First-principles data

formula  symmetry  case  method  remark  vacuum work function [eV]
Ti3Te  -  slab model of the (111) surface, around 7 Å in thickness  r²SCAN  -  3.85
TaPt5  -  slab model of the (110) surface, thickness ≈ 14 Å, indexed as {311} in the underlying cubic cell  r²SCAN  -  5.34
hexagonal Ca3WN3  No. 176  (0001) surface, d_slab = 5.0 Å  r²SCAN  -  2.81
Ti3Ru4Al  -  slab model of the (100) surface, around 9 Å thick, {110} surface in the parent cubic setting, substitutional Ga on the outermost Al sites  r²SCAN  -  4.57
WPtAu  P4/nmm  (100) surface, 4.2 Å film  HSEsol  -  4.91
tetragonal SrMg2Y  No. 123  (110) surface, d_slab = 8.4 Å  r²SCAN  -  3.14
InPbClI2  -  Te atom occupying an I lattice site (Te(I)) in a sheet, 25% Te substitution  LDA  doubtful  4.99
HfGe2  P6222  (0001) surface, 21.0 Å film  PBEsol  -  3.84
cubic ScAuCuGa  No. 216  (110) surface, d_slab = 11.2 Å  EV93  -  3.49
LaIrPtSi2  P4/nmm  (100) surface, 8.4 Å film  mBEEF  -  4.31
trigonal TaAlSi  No. 153  (0001) surface, d_slab = 11.2 Å  r²SCAN  -  3.95
AuCu2Sn4  -  slab model of the (0001) surface, about 9 Å thick, orientation given in the ordered crystal's axes, with indium in place of the outermost tin  r²SCAN  doubtful  3.86